Calculated properties

r2SCAN with HSE06 band edges run on kiddcreekite Cu6SnWS8, vacant sulfur site, 16e site, x = 0.38, y = 0.38, z = 0.38, in the growth limit that most favours the defect (remark: further charges may be stable) finished: energy of formation for net charge 0 with the electron chemical potential at the VBM = 1.35 eV
r2SCAN with HSE06 band edges run on Mg2SnS4 (space group Pnma), interstitial S, in the growth that favours it most (remark: further charges may be stable) finished: energy of formation for net charge +2 with the electron chemical potential at the VBM = -0.44 eV, energy of formation for net charge +1 with the electron chemical potential at the VBM = 0.55 eV, energy of formation for net charge 0 with the electron chemical potential at the VBM = 1.45 eV, energy of formation for net charge -1 with the electron chemical potential at the VBM = 4.35 eV, energy of formation for net charge -2 with the electron chemical potential at the VBM = 7.36 eV
r2SCAN with HSE06 band edges run on olivine-type Mg2SiSe4, antisite silicon on the selenium sublattice, position 8d, fractional coordinates 0.17, 0.52, 0.25, growth limit with the lowest E_form for this defect (remark: further charges may be stable) finished: energy of formation for net charge -2 with the electron chemical potential at the VBM = 7.71 eV
r2SCAN with HSE06 band edges run on LiAsSe2 (space group Cc), Se on As's site, in the growth that favours it most finished: energy of formation for net charge +1 with the electron chemical potential at the VBM = 0.06 eV, energy of formation for net charge 0 with the electron chemical potential at the VBM = 0.60 eV, energy of formation for net charge -1 with the electron chemical potential at the VBM = 1.21 eV
r2SCAN with HSE06 band edges run on CsTaB2O6 (space group Pmn21, #31), nitrogen dopant on an oxygen site, 2a site at x = 0, y = 0.48, z = 0.74, growth conditions giving the lowest defect formation energy finished: energy of formation for net charge +1 with the electron chemical potential at the VBM = 1.69 eV, energy of formation for net charge 0 with the electron chemical potential at the VBM = 2.44 eV, energy of formation for net charge -1 with the electron chemical potential at the VBM = 4.93 eV
r2SCAN with HSE06 band edges run on C-type Lu2O3, vacant oxygen site, under the most favorable growth conditions for the defect finished: energy of formation for net charge +2 with the electron chemical potential at the VBM = -6.11 eV, energy of formation for net charge +1 with the electron chemical potential at the VBM = -3.31 eV, energy of formation for net charge 0 with the electron chemical potential at the VBM = 0.55 eV, energy of formation for net charge -1 with the electron chemical potential at the VBM = 5.84 eV, energy of formation for net charge -2 with the electron chemical potential at the VBM = 11.56 eV
r2SCAN+rVV10 with HSE06 band edges run on Cu2InAlTe4 (space group I-4), In on Cu's site, site 2c at 0 0.5 0.25, in the growth that favours it most (remark: further charges may be stable) finished: energy of formation for net charge +2 with the electron chemical potential at the VBM = -0.06 eV, energy of formation for net charge 0 with the electron chemical potential at the VBM = 1.66 eV, energy of formation for net charge -1 with the electron chemical potential at the VBM = 3.51 eV, energy of formation for net charge -2 with the electron chemical potential at the VBM = 4.75 eV
r2SCAN with HSE06 band edges run on ordered Ga0.5Al0.5N (space group Pmc21, #26), vacant nitrogen site, Wyckoff position 2b at (0.5, 0.34, 0.87), most favourable chemical potential limit for the defect (remark: further charges may be stable) finished: energy of formation for net charge +3 with the electron chemical potential at the VBM = -1.19 eV, energy of formation for net charge +2 with the electron chemical potential at the VBM = -0.55 eV, energy of formation for net charge +1 with the electron chemical potential at the VBM = 0.14 eV, energy of formation for net charge 0 with the electron chemical potential at the VBM = 3.84 eV, energy of formation for net charge -1 with the electron chemical potential at the VBM = 8.03 eV, energy of formation for net charge -2 with the electron chemical potential at the VBM = 12.87 eV
r2SCAN with HSE06 band edges run on β-Li3TaO4, chlorine dopant on an oxygen site, 8f site at (0.06, 0.14, 0.62), most favorable growth conditions for the defect (remark: further charges may be stable) finished: energy of formation for net charge +1 with the electron chemical potential at the VBM = -2.31 eV, energy of formation for net charge 0 with the electron chemical potential at the VBM = 2.18 eV, energy of formation for net charge -1 with the electron chemical potential at the VBM = 7.55 eV
r2SCAN with HSE06 band edges run on ZnSe2O5 (space group Pbcn, #60), chlorine dopant on an oxygen site, 4c site at fractional coordinates (0, 0.43, 0.25), chemical potentials from the compound's predicted decomposition products (remark: further charges may be stable) finished: energy of formation for net charge +1 with the electron chemical potential at the VBM = 0.21 eV, energy of formation for net charge 0 with the electron chemical potential at the VBM = 2.77 eV, energy of formation for net charge -1 with the electron chemical potential at the VBM = 5.18 eV
r2SCAN with HSE06 band edges run on BaSi7N10 (space group Pc, #7), sulfur dopant on a nitrogen site, 2a site at x = 0.22, y = 0.16, z = 0.34, growth conditions giving the lowest defect formation energy (remark: further charges may be stable) finished: energy of formation for net charge +1 with the electron chemical potential at the VBM = -0.21 eV, energy of formation for net charge 0 with the electron chemical potential at the VBM = 3.83 eV, energy of formation for net charge -1 with the electron chemical potential at the VBM = 8.09 eV
r2SCAN+rVV10 with HSE06 band edges run on Rb2AgNbS4 (space group Fddd, #70), tungsten dopant on a niobium site, under the most favorable growth conditions for the defect finished: energy of formation for net charge +1 with the electron chemical potential at the VBM = -0.74 eV, energy of formation for net charge 0 with the electron chemical potential at the VBM = 1.10 eV, energy of formation for net charge -1 with the electron chemical potential at the VBM = 3.98 eV